Simulation summary

PBEsol run on rutile-type RuO₂, Cd-for-Ru substitution (Cd_{Ru}), 12.5% Cd doping (remark: doubtful: the average over energy may be far from the value at the Fermi level itself, and can even change the other way) finished: density of states within about 0.4 eV of the Fermi level = 0.605 states/eV per atom
r²SCAN run on Sc₅Sb₄S in I4/mmm, (100)-oriented surface, 8.1 Å thick finished: mean distance to the nearest neighbour = 2.777 Å, distance between the film's outermost nuclei = 6.824 Å, shortest distance between two atoms = 2.598 Å
PBEsol run on CsHgBrI2 in P21/m finished: mean electron effective mass = 0.58 electron masses
HSE06 run on KBaHgSb in F-43m, (110) surface, 14.4 Å film finished: calculated band gap = 1.05 eV
HISS run on Y₂Co₂Zn in Immm, (100)-oriented surface, 8.1 Å thick finished: calculated band gap = 0.00 eV
PBEsol run on wurtzite AlN, Cr-for-Al substitution (Cr_{Al}), substituted fraction x = 1/36 finished: net spin moment of the cell = 3 μB, largest spin moment on one atom = 2.310 μB
r²SCAN run on Mg₆Sc₆ZrTi₂ in Fmmm finished: density = 2.963 g/cm³, mean distance to the nearest neighbour = 3.065 Å, lattice constant a = 4.528 Å, lattice constant b = 13.63 Å, lattice constant c = 21.88 Å, mean distance from Zr to its 12 nearest neighbours = 3.151 Å
PET-OMAD-S (machine-learned potential) run on Ti₈NbWN₁₀ in Cmmm finished: shear modulus (Hill average) = 150.1 GPa, Young's modulus (Hill average) = 384.0 GPa, highest zone-centre vibration of the computed cell = 610.6 cm⁻¹, Poisson's ratio (Hill average) = 0.280, longitudinal speed of sound in a polycrystal = 8.370 km/s, transverse speed of sound in a polycrystal = 4.630 km/s
r²SCAN run on Pt₃Pd₇ in P-1 finished: lattice constant a = 3.926 Å, lattice constant b = 5.521 Å, lattice constant c = 7.317 Å
r²SCAN+D3(BJ) run on TiBi in P4/nmm, ultrathin sheet, 1L finished: density of states within about 0.2 eV of the Fermi level = 0.694 states/eV per atom
MS1 run on MgFe3C in Pm-3m, neutral Mg vacancy, 35-atom cell (remark: doubtful: the run may have ended in a false, metastable or unconverged electronic or spin state) finished: density of states within about 0.4 eV of the Fermi level = 0.403 states/eV per atom, spin polarisation near the Fermi level = 14.90 %, net spin moment of the cell = 17.98 μB, largest spin moment on one atom = 0.996 μB
r²SCAN run on MnPd12Au3 in P4/mmm, neutral Pd vacancy (site 2 of 5), 32-atom cell finished: density of states within about 0.4 eV of the Fermi level = 1.032 states/eV per atom, spin polarisation near the Fermi level = -11.25 %, largest spin moment on one atom = 4.273 μB
r²SCAN+rVV10 run on MgCo₃O₆ in C2/m, Ni-for-Co substitution (Ni_{Co}) (site 1 of 2), substituted fraction x = 1/9 finished: density of states within about 0.4 eV of the Fermi level = 0.472 states/eV per atom, spin polarisation near the Fermi level = -49.40 %, net spin moment of the cell = 2 μB, largest spin moment on one atom = 0.292 μB
PBEsol run on V₃GaC in Cmcm, (110)-oriented surface, 11.3 Å thick finished: work function = 3.75 eV
HSE12s run on Ti₂Co, (001)-oriented film, parent-cubic {100} orientation, thickness of about 10 Å, with replacement of the outermost titanium by vanadium finished: work function = 4.02 eV
HSE06 run on Yb₂OS₂ in P2₁/c, (010)-oriented surface, 10.0 Å thick (remark: 4f levels left out) finished: calculated band gap = 3.37 eV
r²SCAN+D3(BJ) run on Ca₂GeS₄ in P2₁, Se-for-S substitution (Se_{S}) (site 3 of 4), substituted fraction x = 1/16 finished: substitution energy = 0.40 eV
rVV10 run on WMo3S4Te4 in Pmm2, neutral Mo vacancy (next to 2 S and 4 Te), 24-atom cell, from the pure elements finished: formation energy = 3.32 eV
HSE06 run on NbIr in Pmma, Hf-for-Nb substitution (Hf_{Nb}) (site 1 of 2), substituted fraction x = 1/12 finished: density of states within about 0.4 eV of the Fermi level = 0.679 states/eV per atom
PBEsol run on Ti2CrIr in Fm-3m finished: density of states within about 0.4 eV of the Fermi level = 0.889 states/eV per atom, spin polarisation near the Fermi level = -33.23 %, largest spin moment on one atom = 0.761 μB
r²SCAN+SOC run on ZrTi3Pd12 in P4/mmm finished: density of states within about 0.4 eV of the Fermi level = 0.764 states/eV per atom
LDA run on UFe₂P₂ in I4/mmm finished: density of states within about 0.4 eV of the Fermi level = 1.564 states/eV per atom, largest spin moment on one atom = 0.000 μB
PBEsol run on LaPtAuGa2 in P4/nmm (remark: without LO-TO splitting) finished: highest zone-center phonon frequency = 227 cm⁻¹
LDA run on CaCu₆Sb₄ in P3, neutral Sb vacancy (V_{Sb}) (9-fold site), periodic cell with 33 atoms finished: density of states within about 0.4 eV of the Fermi level = 0.369 states/eV per atom